DFT results

compound & space group & method & remark & formation energy [eV/atom] \\
\hline
GeMgSc & P6$_3$/mmc, no. 194 & DFT-PBE & - & -0.5 \\
Pb2HfRuO6 & Fm-3m & DFT-PBEsol & - & -1.8 \\
ordered Ba₀.₅Ca₀.₅ZrO₃ & I-42m, no. 121 & DFT (LDA) & - & -3.8 \\
CuIrLa$_2$Sb$_4$ & P-4m2, no. 115 & SCAN & doubtful: it includes the strain energy of another functional's geometry & -0.8 \\